Computed values

compound; space group; case; functional; remark; defect formation energy [eV]
AuCu14Al intermetallic; Amm2, #38; neutral copper vacancy (site 2 of 7), 48-atom host supercell, chemical potentials taken from the elemental phases; r²SCAN+SOC; doubtful: it includes the strain energy of another functional's geometry; 1.33
CaAl2Si2; P63/mmc; neutral Si vacancy, 30-atom cell, from the pure elements; LDA; doubtful: it includes the strain energy of another functional's geometry; 1.71
CrNiN2; I-42d; neutral Cr vacancy, 32-atom cell, from the pure elements; PBEsol; -; 3.51
tungsten molybdenum nitride (W7MoN8); P2, #3; neutral tungsten vacancy (site 3 of 4), 32-atom host supercell, chemical potentials taken from the elemental phases; optB88-vdW; doubtful: it includes the strain energy of another functional's geometry; -2.42
lutetium zinc oxide (Lu2ZnO4); C2/m, #12; neutral oxygen vacancy (site 3 of 4), 28-atom host supercell, chemical potentials taken from the elemental phases; PBEsol; -; 4.51
Au3Ag2In4 intermetallic; P3m1, #156; neutral antisite indium on the silver sublattice (10-fold site), 36-atom host supercell, chemical potentials taken from the elemental phases; optB88-vdW; doubtful: it includes the strain energy of another functional's geometry; -0.44
tantalum vanadium germanide (TaVGe); P4/nmm, #129; neutral germanium vacancy, 24-atom host supercell, chemical potentials taken from the elemental phases; r2SCAN; -; 3.32
Mg2TaPd9 intermetallic; P4/mmm, #123; neutral palladium vacancy (site 1 of 4), 24-atom host supercell, chemical potentials taken from the elemental phases; r2SCAN; -; 1.86
lead aluminum zirconium oxide (PbAl2ZrO6); R3, #146; neutral antisite zirconium on the aluminum sublattice (site 1 of 2), 70-atom host supercell, chemical potentials taken from the elemental phases; r²SCAN+rVV10; -; 0.86
MnIr3Al2 intermetallic; P4/mmm, #123; neutral manganese vacancy, 24-atom host supercell, chemical potentials taken from the elemental phases; PBEsol; -; 1.86
tungsten ruthenium germanide (WRu3Ge4); R3, #146; neutral antisite germanium on the tungsten sublattice, 32-atom host supercell, chemical potentials taken from the elemental phases; AM05; doubtful: it includes the strain energy of another functional's geometry; 1.01
V2Fe3Pt3 intermetallic; Pmmm, #47; neutral iron vacancy (site 3 of 3), 32-atom host supercell, chemical potentials taken from the elemental phases; PBEsol; doubtful; 1.68
MgInBi intermetallic; Pnma, #62; neutral antisite indium on the bismuth sublattice, 24-atom host supercell, chemical potentials taken from the elemental phases; HSE06; doubtful: it includes the strain energy of another functional's geometry; 0.67
Y8GeAs4S3; R-3m, #166; neutral arsenic vacancy (site 1 of 2), 32-atom host supercell, chemical potentials taken from the elemental phases; HSE06; doubtful: it includes the strain energy of another functional's geometry; 4.05
scandium silicide (Sc5Si3); P63/mcm, #193; neutral scandium vacancy (15-fold site), supercell of 32 atoms, under silicon-rich conditions; PBEsol; -; 2.31
barium strontium iron oxide (BaSrFe2O6); P4/mmm, #123; neutral strontium vacancy, 40-atom host supercell, chemical potentials taken from the elemental phases; PBEsol; -; 8.54